Computed values

GGA-PBEsol gives Ti4GaSn (P-6m2) (1 + 1 superlattice) an E$_{form}$ of -0.41 eV per atom.
GGA-PBEsol gives Mn$_{6}$InGaC$_{2}$ (Fm$\bar{3}$m) (superlattice, 1/1 stacking) an E$_{form}$ of -0.11 eV per atom.
GGA-PBE predicts that Cd$_{2}$MnNiO$_{4}$ (P3m1) (superlattice, 1/1 stacking) (remark: not the ground state; doubtful: it includes the strain energy of another functional's geometry) has an E$_{form}$ of -0.86 eV per atom.
PET-MAD-S 1.6 (machine-learned potential) predicts that an isolated sheet of PtSeTe (remark: doubtful: it includes the strain energy of another functional's geometry) has an E$_{form}$ of -0.39 eV per atom.